With PBEsol, for the best-conducting or the mean polarisation, we obtain for tetragonal Al4ScV2 (I4/mmm, no. 139) (wavelength: 633, thickness: 10) (remark: above a zero of ε1 at 0.53 eV that is too damped to count) a lowest plasmon energy (best-conducting or mean polarization) of 16.10 eV.
Calculations on wurtzite beryllium telluride (P63mc, no. 186) with r2SCAN meta-GGA yield a net magnetization of 0.00 Bohr magnetons per atom.
Calculations on tetragonal Ag2In (P42/mnm, no. 136) with r2SCAN meta-GGA yield a bulk modulus B0 of 83 GPa.
With r2SCAN, from the optical spectrum, we obtain for rhombohedral Br2IrTh2 (R-3m, no. 166) a Drude plasma frequency of 2.42 eV.
Calculations on a (110) slab of cubic Ba6S8Zr (Fm-3m, no. 225) with r2SCAN meta-GGA yield a surface energy σ of 0.70 J m⁻².
With r2SCAN+rVV10, we obtain for a (110) slab of cubic AsIn4Sb3 (P-43m, no. 215) a surface energy σ of 0.57 J m⁻².
Calculations on monoclinic Cu3S2Te (C2/m, no. 12) with HSE06 hybrid DFT yield a calculated band-gap energy of 0.00 eV.
Calculations on monoclinic yttrium oxyorthogermanate (Y2GeO5) (C2/c, no. 15) with the Bethe-Salpeter equation for an X-ray absorption spectrum (on r2SCAN's bands) (remark: at one of O's 5 sites) yield a BSE-calculated cross-section σ at the first peak of the oxygen K-edge NEXAFS spectrum of 2.05 Mb.
Calculations on cubic F3Mg3N (Pm-3m, no. 221) with Boltzmann equation in r2SCAN yield a coherence fraction κC/(κP + κC) at room temperature from r2SCAN BTE calculations of 3.26 %, a κL,max/κL,min at room temperature (r2SCAN, BTE) of 1.00, a lowest directional κL at room temperature (r2SCAN, phonon BTE) of 19.35 W/m·K, a r2SCAN BTE mode-averaged phonon linewidth normalized by frequency at room temperature of 1.61 %, a directionally averaged lattice thermal conductivity κL at room temperature from the r2SCAN phonon BTE of 19.35 W/m·K and a mean phonon thermal conductivity κph at room temperature and 20 nm grain size calculated with the r2SCAN functional of 7.71 W/m·K.
Calculations on orthorhombic Pd4Sb3Sn (Imm2, no. 44) with r2SCAN meta-GGA yield an E_form of -0.45 eV atom⁻¹.
Calculations on cubic Al12V (Im-3, no. 204) with r2SCAN meta-GGA yield an atomic volume of 16.4 Å^3/atom.
With DFT (PBEsol), we obtain for a (103) slab of tetragonal P2Rh2Sr (I4/mmm, no. 139) a surface energy σ of 0.90 J m⁻².